Computed values

| Crystal | Case | Functional | Remark | Result |
|---|---|---|---|---|
| bare Rh(111) | O atom (in C4CrO4; bonded to C, and to Rh of the surface; one of 2 alike) of reacted Cr(CO)6 (split into C4CrO4 (on Rh) and 2 × CO (on Rh)), coverage 1.01 per nm² | PBEsol ΔSCF on r2SCAN+rVV10 geometries | not checked against measurements; other products may be lower | BE(O 1s) + Φ(adsorbate-free surface) − BE(O 1s, O bonded to C in Cr(CO)6 gas) -3.49 eV |
| Ti–N bond cleavage in Ti(OH)3-NHTi(OH)3 (a cluster model of an oxidized titanium nitride surface) by HBr in aqueous solution | with 3 extra waters treated explicitly, 1 mol L⁻¹ preassembled etchant, metal first coordinates the incoming group | PBE0-D3(BJ)/SMD//B3LYP-D4 | this method missed its lab check; no saddle was found, so a constrained structure stands in for it; includes the metal's uptake of water; the metal may hold too few waters; forms with a further bridge, which can be much lower, were left out | free energy of the second transition state (Ti–N bond breaking) relative to the isolated reactants at 25 °C -18.1 kJ mol⁻¹ |